Relaxed structures from a DFT study of the aqueous equilibrium [TeO(C2O4)(OH)3]⁻ + H2O ⇌ [TeO(C2O4)(OH)4]²⁻ + H⁺; ligand, in any protonation state: oxalate

They can include metastable forms and fragments. Learned potentials proposed many of the starting structures.

A dissolved species (2 C, 4 H, 9 O and 1 Te atoms, charge -2, singlet), relaxed in B3LYP-D4 in a continuum of water:
16
pbc="F F F"
Te 0.104 -0.851 -0.739
O 0.881 1.069 -0.165
C 0.726 1.871 0.854
O 1.496 2.812 1.038
C -0.474 1.691 1.827
O -0.213 1.739 3.044
O -1.615 1.575 1.297
O -1.685 -0.064 -0.755
O -0.242 -1.257 1.187
O 1.833 -1.529 -0.738
O 0.219 -0.106 -2.586
O -0.827 -2.487 -1.358
H -1.74 0.613 -0.012
H 0.591 -1.581 1.575
H 1.102 -0.324 -2.936
H -0.157 -3.17 -1.534

A dissolved species (2 C, 2 H, 8 O and 1 Te atoms, charge -2, singlet), relaxed in B3LYP-D4 in a continuum of water:
13
pbc="F F F"
Te 0.31 0.779 1.04
O 1.141 -0.14 -0.777
C 0.361 -0.866 -1.507
O 0.693 -1.43 -2.542
C -1.1 -0.994 -0.976
O -1.333 -0.365 0.128
O -1.925 -1.656 -1.593
O -0.89 1.343 2.329
O 1.997 1.453 1.385
O 0.756 -0.997 1.864
O -0.277 2.206 -0.248
H -0.05 -1.54 1.916
H 0.318 2.209 -1.019

A dissolved species (2 C, 2 H, 8 O and 1 Te atoms, charge -2, singlet), relaxed in B3LYP-D4 in a continuum of water:
13
pbc="F F F"
Te 1.556 -0.405 0.045
O -1.948 0.081 -1.185
C -2.38 0.628 -0.079
O -3.554 0.928 0.079
C -1.34 0.918 1.053
O -0.137 1.129 0.679
O -1.769 0.973 2.208
O 0.421 -0.736 -1.394
O 1.195 -1.249 1.637
O 2.947 -1.727 -0.474
O 2.591 1.113 -0.046
H -0.942 -0.197 -1.207
H 3.357 -1.456 -1.315

A dissolved species (2 C, 4 H, 9 O and 1 Te atoms, charge -2, singlet), relaxed in B3LYP-D4 in a continuum of water:
16
pbc="F F F"
Te -0.708 0.807 0.886
O -0.101 -0.628 -0.596
C 1.098 -0.919 -1
O 2.151 -0.43 -0.579
C 1.117 -1.993 -2.113
O 1.192 -3.179 -1.721
O 1.076 -1.556 -3.286
O -1.386 2.072 2.05
O -2.439 0.163 0.142
O -0.474 1.998 -0.706
O -0.817 -0.795 2.072
O 1.184 1.063 1.41
H -3.132 0.74 0.511
H -0.521 2.918 -0.387
H 0.014 -0.851 2.577
H 1.746 0.591 0.74

A dissolved species with 12 outer waters (2 C, 28 H, 21 O and 1 Te atoms, charge -2, singlet), relaxed in B3LYP-D4 in a continuum of water:
52
pbc="F F F"
Te -0.34 -1.094 -0.83
O 0.575 0.833 -0.538
C 0.36 1.848 0.236
O 1.179 2.77 0.313
C -0.947 1.959 1.064
O -0.806 2.2 2.283
O -2.03 1.85 0.434
O -2.073 -0.245 -1.167
O -0.822 -1.107 1.066
O 1.365 -1.863 -0.606
O -0.028 -0.693 -2.749
O -1.282 -2.776 -1.225
H -2.136 0.598 -0.633
H -0.015 -1.125 1.669
H 0.887 -0.974 -3.001
H -0.645 -3.529 -1.112
O -2.67 1.604 4.217
H -2.342 0.79 4.627
H -1.993 1.832 3.534
O -4.303 1.154 1.934
H -3.554 1.415 1.355
H -3.909 1.231 2.828
O 3.494 1.692 1.636
H 2.879 2.141 1.026
H 3.468 0.748 1.354
O 2.562 -1.695 -3.016
H 2.298 -1.809 -2.066
H 3.229 -0.992 -3.01
O -2.32 -3.095 -3.788
H -1.57 -3.107 -4.402
H -1.91 -2.986 -2.899
O 1.181 -1.131 2.831
H 1.239 -0.218 3.207
H 2.002 -1.204 2.296
O -3.43 -0.499 -3.611
H -2.979 -0.301 -2.765
H -3.104 -1.403 -3.813
O 1.501 1.5 3.628
H 2.246 1.631 2.999
H 0.713 1.844 3.148
O -0.752 1.823 -3.645
H -0.487 0.939 -3.305
H -1.674 1.701 -3.916
O 0.819 -4.514 -0.787
H 1.181 -4.877 -1.61
H 1.226 -3.616 -0.699
O 3.267 -0.99 0.989
H 4.009 -1.604 0.887
H 2.571 -1.279 0.331
O 1.04 4.951 2.066
H 1.052 4.174 1.465
H 1.779 5.5 1.768
